Computed values

Compound; System; Method; Remark; Surface-normal component of the infrared intensity per cell [km/mol]
otherwise H-covered Si(110); band of the rock of SiH3 bonded to Ge (2 modes per cell) at the reacting site after the step SiH4(g) → SiH3* + H* (at two bonded surface atoms (bare Ge and bare Ge)), 1.3 nm² cell; r²SCAN+rVV10; "not checked against measurements; this method's intensities are noisy on Si and Ge, and weak ones by twofold or more; the product may have lower forms"; 0.7
OH-terminated amorphous SiO2 (4.1 OH nm⁻²); band of the C-H stretch of CH bonded to two C and Hf (5 modes per cell) at the reacting site after the step O-H* + O-Hf(C5H5)(NMe2)2* → (O)2Hf(C5H5)(NMe2)* + HNMe2 (earlier: HfCp(NMe2)3 binds at O-H and loses NMe2 as HNMe2), cell area 1.5 nm²; r²SCAN+rVV10; "not checked against measurements; one small patch, and a learned potential made the glass; the product may have lower forms"; 4.0